DFT results

Calculations on N-substituted 2H-MoTe2 (P63/mmc, 1% of Te replaced, N_N = 2.6×10²⁰ cm⁻³) (layered bulk, neutral dopants in a periodic supercell, undoped r2SCAN+rVV10 lattice parameters, without SOC) with TASK on r2SCAN+rVV10 geometries (remark: not checked against measurements; its carriers are neither clearly free nor bound) yield a shift of the conduction band edge on doping (aligned at the host's cores) of 0.024 eV, a spectral weight kept by the conduction band edge of 88 %, a share of the conduction band edge on N of 0.1 % and a spin splitting of the conduction band edge (minority minus majority) of 0.016 eV.
Calculations on 2H-WS2 (P63/mmc) with Ru on 4.17% of the W sites (7.7×10²⁰ cm⁻³) (bulk layered crystal, periodic array of neutral dopants, at the undoped r2SCAN+rVV10 lattice, site symmetry mm2, no spin-orbit coupling) with r2SCAN on r2SCAN+rVV10 geometries (remark: not checked against measurements; another form is close in energy, and other methods may prefer it) yield a shift of the conduction band edge on doping (aligned at the host's cores) of 0.012 eV, a spectral weight kept by the conduction band edge of 78 % and a share of the conduction band edge on Ru of 2.9 %.
With HSE06 on r2SCAN+rVV10 geometries, we obtain for 2H-WSe2 (P63/mmc) with Hf on 4.17% of the W sites (6.7×10²⁰ cm⁻³) (bulk layered crystal, periodic array of neutral dopants, at the undoped r2SCAN+rVV10 lattice, no spin-orbit coupling) (remark: not checked against measurements; its carriers are neither clearly free nor bound) a shift of the conduction band edge on doping (aligned at the host's cores) of 0.053 eV, a spectral weight kept by the conduction band edge of 96 % and a share of the conduction band edge on Hf of 0.4 %.
With HSE06 on r2SCAN geometries, we obtain for SiGe (F-43m) with Mg replacing 3.12% of the Si atoms (7.3×10²⁰ cm⁻³) (ordered alloy, neutral dopants in a periodic supercell, undoped r2SCAN lattice parameters, without SOC) (remark: not checked against measurements; its carriers are neither clearly free nor bound) a shift of the conduction band edge on doping (aligned at the host's cores) of 0.060 eV, a spectral weight kept by the conduction band edge of 97 % and a share of the conduction band edge on Mg of 0.3 %.
Calculations on heavily zinc-doped 3C-SiC (F-43m, doping concentration 3.0×10²¹ cm⁻³, 6.25% Si-site substitution) (periodic dopants in charge state q = 0, undoped lattice parameters from r2SCAN, w/o SOC) with LAK on r2SCAN geometries (remark: not checked against measurements; its carriers are neither clearly free nor bound) yield a shift of the conduction band edge on doping (aligned at the host's cores) of 0.288 eV, a spectral weight kept by the conduction band edge of 94 %, a share of the conduction band edge on Zn of 4.7 % and a spin splitting of the conduction band edge (minority minus majority) of 0.008 eV.
Calculations on γ-InSe (R3m) with 2 at.% of the Se sublattice occupied by N (3.4×10^20 cm^-3) (bulk layered host, neutral dopants in periodic supercell geometry at the site neighboring 3 In (bottom half of the layer in z), lattice held at undoped r2SCAN+rVV10 values, site sym. 3m, w/o SOC) with TASK on r2SCAN+rVV10 geometries (remark: not checked against measurements; another form is close in energy, and other methods may prefer it; its carriers are neither clearly free nor bound) yield a shift of the conduction band edge on doping (aligned at the host's cores) of -0.033 eV, a spectral weight kept by the conduction band edge of 98 %, a share of the conduction band edge on N of 0.9 % and a spin splitting of the conduction band edge (minority minus majority) of 0.014 eV.
With r2SCAN on r2SCAN+rVV10 geometries, we obtain for N-substituted 2H-MoTe2 (P63/mmc, 2.08% of Te replaced, N_N = 5.4×10²⁰ cm⁻³) (layered bulk, neutral dopants in a periodic supercell, undoped r2SCAN+rVV10 lattice parameters, without SOC) (remark: not checked against measurements; its carriers are neither clearly free nor bound) a shift of the conduction band edge on doping (aligned at the host's cores) of 0.067 eV, a spectral weight kept by the conduction band edge of 85 %, a share of the conduction band edge on N of 0.1 % and a spin splitting of the conduction band edge (minority minus majority) of 0.017 eV.
With HSE06 on r2SCAN+rVV10 geometries, we obtain for Hf-substituted 2H-WS2 (P63/mmc, 4.17% of W replaced, N_Hf = 7.7×10²⁰ cm⁻³) (layered bulk, neutral dopants in a periodic supercell, undoped r2SCAN+rVV10 lattice parameters, without SOC) (remark: not checked against measurements) a shift of the conduction band edge on doping (aligned at the host's cores) of 0.053 eV, a spectral weight kept by the conduction band edge of 96 % and a share of the conduction band edge on Hf of 0.4 %.